First-principles data

When F on C's site at the threading edge (a-type) dislocation in SiC (silicon carbide) (P6<sub>3</sub>mc) (4H polytype, b = 1/3⟨11-20⟩, line direction [0001], slip plane (1-100), lowest-energy core found, defect spacing 10.1 Å along the line) is calculated with HSE06 on r2SCAN geometries (remark: the same calculation in r2SCAN missed its lab check in Si; may not be converged with the cell's size; a better reconstructed core would probably bind less), the dislocation binding energy with the Fermi level at the middle of the band gap, positive if attractive, defect charge +1 in the bulk and 0 at the dislocation core is 5.34 eV, the binding energy to the dislocation in charge state +1 (positive = attractive) is 5.00 eV and the binding energy to the dislocation in charge state 0 (positive = attractive) is 6.67 eV.
When Pt on Si's site at the perfect screw dislocation in Si (Fd-3m) (Burgers vector 1/2⟨110⟩, line along ⟨110⟩, core structure: glide set, reconstructed with a double period, one defect per 15.4 Å of line) is calculated with HSE06 on r2SCAN geometries (remark: the same calculation in r2SCAN missed its lab check), the defect–dislocation binding energy at E<sub>F</sub> = E<sub>V</sub> + 0.22 eV, positive for attraction is 1.51 eV and the defect–dislocation binding energy at E<sub>F</sub> = E<sub>V</sub> + 0.95 eV, positive for attraction is 1.58 eV.